DFT results

Ti3C2Sb in P6_3/mmc, No. 194 by PBEsol -> volume 12.9 Å³/atom
Tl2BaTe2 in R-3m, No. 166 by HSE06 -> calculated band gap 1.78 eV
PbS2 (lead disulfide) in I4/mcm, No. 140, H interstitial (H_i) by r2SCAN, against HSE06's band edges -> formation energy of interstitial H⁺ at the valence-band top 1.30 eV
La3InTe6 in Pnnm, No. 58 by r2SCAN -> density 6.39 g/cm³, energy above competing phases 15 meV/atom, cohesive energy 4.30 eV/atom